pair of neutral N and V atoms in vacuum, zero of energy at infinitely separated atoms, lowest electronic state obtained
functional: scalar-relativistic PBE0
remark: not checked against measurements
E_int at R = 0.35 Å: 980.9 eV
E_int at R = 0.4 Å: 709.5 eV
E_int at R = 0.45 Å: 524.1 eV
E_int at R = 0.5 Å: 386.5 eV
E_int at R = 0.6 Å: 207.5 eV
E_int at R = 0.7 Å: 110.0 eV

wurtzite Al0.67Sc0.33N with Be on 18.8% of the cation sites and compensating vacancies on 6.25% of the N sites, single-domain, fully relaxed Al23Sc16Be9N45 supercell, one special quasi-random structure
functional: HSE
remark: not checked against measurements
elastic constant C11: 257 GPa
elastic constant C12: 138 GPa
elastic constant C13: 118 GPa
elastic constant C33: 171 GPa
elastic constant C44: 102 GPa

beta-Si3N4 (space group P63/m), Al on Si's site next to a vacancy of N, charge -1, spin 1/2, on the N site with 3 Si at a mean 1.73 Å, about Cs symmetry, nucleus: Al with 3 N at 1.87 to 1.89 Å, part of the defect, 2.72 Å from the atom with the most spin
functional: DD-PBE0 on HSE06 geometries
remark: the isotropic part lacks core polarization
²⁷Al Fermi contact coupling A_iso: -46.9 MHz
axial part b of the aluminum-27 hyperfine interaction (A∥ = A_iso + 2b): 6.60 MHz

SiO2 cluster model Si(OSiH3)(OH)2-OSiH3 in the intermediate state of its Si–O bond-breaking reaction with NH2O⁻ in water, 3 further explicit waters, etchant at 1 mol/L, associative path; at this point: adduct
functional: ωB97M-V/SMD//B3LYP-D4
bond order (Wiberg) of the Si–O linkage to the departing fragment: 0.61
IAO charge on the central Si atom: 1.84 e
IAO charge q(O) of the leaving atom: -1.01 e

surface-fluorinated rutile-type SnO2(110) with an areal F density of 9.3 nm⁻², reaction Sn* + 4 F* + H2(g) → Sn vacancy + SnHF3(g) + HF(g) at a top Sn atom (originally bonded to 5 O and 1 F), surface unit cell of 1.29 nm²
functional: ωB97M-V//r²SCAN+rVV10
remark: r2SCAN+rVV10 missed its lab check on which materials etch; sensitive to the slab's thickness
overall reaction energy per removed atom: 5.98 eV

amorphous Al2O3 with 7.2×10¹⁴ OH/cm², reaction [C6H5N]H* + Hf(NMe2)4 → [C6H5N]Hf(NMe2)3* + HNMe2 (Hf(NMe2)4 = tetrakis(dimethylamido)hafnium) at a full inhibitor layer of aniline (bound by aniline + OH* → C6H6N* + H2O; 4.5 per nm²), less one molecule per cell,, lateral cell area 1.11 nm², under 10 Pa of gas
functional: transition-state theory on ωB97M-V//r²SCAN+rVV10
remark: not checked against measurements; one patch of a glass that a learned potential made; the slab has a lower form; with estimated vibrations
log10 of the net turnover frequency in s⁻¹ at 150 °C, neglecting competing reactions: -17.4
log10 of the net turnover frequency in s⁻¹ at 250 °C, neglecting competing reactions: -15.3
log10 of the net turnover frequency in s⁻¹ at 350 °C, neglecting competing reactions: -13.8

rhombohedral BaTiO3, arsenic-on-oxygen substitution (AsO)
functional: r²SCAN with HSE06 band edges
remark: an unsure finite-size correction; the host's gap is unsure; this method missed its lab check
(5+/3+) charge transition level above the VBM: 1.59 eV
(5+/3+) charge transition level below the CBM: 2.36 eV

pair of neutral Ne and Zn atoms in vacuum, zero of energy at infinitely separated atoms, lowest electronic state obtained
functional: scalar-relativistic PBE0
remark: not checked against measurements
E_int at R = 1.6 Å: 3.531 eV
E_int at R = 1.8 Å: 1.809 eV
E_int at R = 2 Å: 0.982 eV
E_int at R = 2.2 Å: 0.544 eV
E_int at R = 2.4 Å: 0.300 eV
E_int at R = 2.6 Å: 0.162 eV

H2(a) → 2 H(a) over Ru(0001) predosed with O to 11.8 atoms/nm², 1.02 nm² surface supercell
functional: harmonic transition-state theory on RPBE//rev-vdW-DF2
log10 of the reverse rate coefficient in s⁻¹ per surface site at 300 °C, for unit coverages of the reacting species: 9.7
log10 of the reactive sticking probability at 300 °C, assuming no blocking by the layer: -6.1

pseudomorphic V/Mg(0001), 3-monolayer film
functional: r²SCAN+rVV10
work function: 3.49 eV
shortest distance between the first layer and substrate Mg atoms: 2.98 angstrom
magnitude of the Hirshfeld spin moment per top-layer atom: 2.33 μ_B
surface-layer d-band centre with respect to the Fermi level: 0.88 eV

(101)-oriented α-cristobalite SiO2 with 4.9 single surface silanol groups per square nanometer, etch step (*O)3Si(SH) + HCl(g) → (*O)2SiCl(SH) + *OH (HCl breaking the Si-O back bond), 1.63 nm² supercell
functional: r²SCAN+rVV10
Si-Cl distance at the transition state (a bond that the reaction forms): 2.42 Å
O-H distance at the transition state (a bond that the reaction forms): 0.98 Å
scissile Cl–H bond length in the transition structure: 2.19 angstrom
scissile Si–O bond length in the transition structure: 1.88 angstrom

amorphous phase of In-Ga-Zn-O with 5:1:3 cation stoichiometry, metal with a share of the trapped electrons at interstitial H (charge -1; with two electrons trapped on metals)
functional: HSE06 on r²SCAN geometries
remark: such values missed their lab check, which had only other elements; a learned potential made the glass; most sites may ionize in a larger cell; some sites aren't minima in HSE06; most sites include a lasting rearrangement of the glass; most sites are probably less stable than at charge +1
absolute value of C_Q(¹¹⁵In), averaged over the 5 sites with 5-fold oxygen coordination: 222 MHz

pair of neutral K and Ni atoms in vacuum, lowest electronic state obtained, classical binary collision, repulsive part of the potential only, potassium on nickel at rest, incident energy in the lab frame
functional: scalar-relativistic r²SCAN
remark: not checked against measurements
elastic stopping cross section at 167 eV: 242 eV Å²
elastic stopping cross section at 500 eV: 438 eV Å²
elastic stopping cross section at 1666 eV: 789 eV Å²
elastic stopping cross section at 4998 eV: 1150 eV Å²

RhSi (space group P2_13), randomly placed Rh atoms on Si sites, c = 6.2/100 per lattice site, or 12% relative to Si sites only, static ions, directional average
functional: LDA + Kubo-Greenwood on PBEsol geometries
remark: not checked against measurements; may be somewhat high, as the method gives the perfect crystal a resistivity too; the host has few or slow carriers, so it may be off severalfold
residual electrical resistivity: 183 μΩ cm
concentration-normalised residual resistivity of the defects: 29 μΩ cm per % of sites

amorphous phase of In-Ga-Zn-O with 4:1:1 cation stoichiometry, Ga atom (bonded to 4 O; 3.09 Å from the defect) at interstitial H (charge -1; as H on metal; nearest metals Zn at 1.7 Å, Ga at 1.7 Å, Zn at 2.3 Å, Zn at 2.7 Å and Ga at 3.1 Å)
functional: LAK on r²SCAN geometries
remark: such values missed their lab check; a learned potential made the glass; usually not the lowest form at this charge
⁷¹Ga QCC (C_Q): 14.3 MHz

gas-phase dissociation TiF4(OMe2) → TiF4 + Me2O
functional: PBE0-D3(BJ)//ωB97X-D3(BJ)
remark: not checked against measurements
0 K bond dissociation energy: 0.56 eV

amorphous phase of In-Ga-Zn-O with 2:2:1 cation stoichiometry, Ga atom (bonded to 4 O; 3.51 Å from the defect) at interstitial H (charge +1; as a hydroxyl; nearest metals Ga at 2.3 Å, Zn at 2.6 Å, Ga at 2.9 Å, In at 3.1 Å and Ga at 3.2 Å)
functional: r²SCAN
remark: not checked against measurements; a learned potential made the glass; includes a lasting rearrangement of the glass; without the cell's charged background, about 0.2 eV higher per unit of positive charge; with the core hole its sign may differ
Ga 1s BE shift (initial state only) vs. mean Ga BE of the defect-free film: -0.13 eV
initial-state contribution to the Ga 1s binding energy shift, referenced to the same atom with no defect present: 0.05 eV

the transition state of the gas-phase reaction Ru(C2H5)Cp(CO) + SiF(OH)(OSiH3)2 → RuH(OSiF(OSiH3)2)(C2H5)Cp(CO), singlet path; second reactant: a molecular model of a silanol beside a fluoride; surface modeled: silica
functional: ωB97X-D3(BJ)
imaginary-mode wavenumber (magnitude): 1137 cm-1
q_Hirshfeld (first reactant fragment): 0.27 e

a free-standing (010) film of 6 cation layers cut from antipolar orthorhombic (Pbca) Hf0.5Zr0.5O2, indexed on a 10.0 × 5.2 × 5.1 Å cell, Hf and Zr in alternate planes, at -1.5% biaxial strain, bare
functional: one-shot HSE06 on r²SCAN+rVV10 orbitals and geometries
remark: not checked against measurements; the k-mesh can miss a band edge
ionisation energy I measured to the upper of the slab's two vacuum levels: 8.37 eV
IP (surface with the lower vacuum level): 8.16 eV
electron affinity of the surface with the higher vacuum level: 3.61 eV
electron affinity (EA) on the lower-vacuum-level side: 3.40 eV
calculated band gap (counting any surface states): 4.76 eV

hafnon (HfSiO4), aluminum-on-silicon substitution (AlSi), M_tot = 2 μ_B at q = +1, M_tot = 1 μ_B at q = 0
functional: DD-r²SCAN
remark: the same atoms are lower as another defect
(+/0) charge transition level above the VBM: 0.98 eV
(+/0) charge transition level below the CBM: 7.60 eV

gaseous phosphorus pentafluoride (PF5), F atom (bonded to P; F-P 1.54 Å; one of 3 alike), molecule in isolation
functional: PBEsol ΔSCF on r²SCAN+rVV10 geometries
F 1s ionization potential (IP, relative to vacuum, aligned to one experimental line): 695.18 eV
EB(F 1s) − EB(F 1s, F bonded to H in HF gas): 0.87 eV

aqueous [Cr(HO2)3(H2O)3], octahedral, quartet, ligand bound by 3 O, protonated at O ×3; ligand, in any protonation state: peroxide
functional: B3LYP-D4/C-PCM with 12 explicit outer waters
mean Cr–O_ligand bond distance: 1.943 angstrom
mean Cr–O(aqua) distance: 2.079 angstrom
hydrogen-bond number NHB (donor: solute, acceptor: outer waters): 7
number of H-bonds accepted from outer-shell waters: 8

amorphous InGaO_x (In/Ga = 3/1), O atom (bonded to 3 In; 3.03 Å from the defect) at interstitial H (charge -1; as a hydroxyl; nearest metals In at 2.7 Å, In at 2.7 Å, In at 2.7 Å, In at 2.8 Å and In at 2.9 Å)
functional: LAK on r²SCAN geometries
remark: such values missed their lab check; a learned potential made the glass; it may ionize in a larger cell; metals trap two of the electrons, and in HSE06 such forms are almost never as stable as charge +1
¹⁷O NMR quadrupolar coupling parameter C_Q: -2.25 MHz

AlCl3/Si(111)-(2×2) adatom/rest-atom reconstruction (bare), coverage 0.65 × 10¹⁴ cm⁻², molecular state
functional: r²SCAN+rVV10
remark: this method missed its lab check; counts from the monomer, though the vapour can be largely dimers
E_slab+ads − E_slab − E_ads,free: -1.94 eV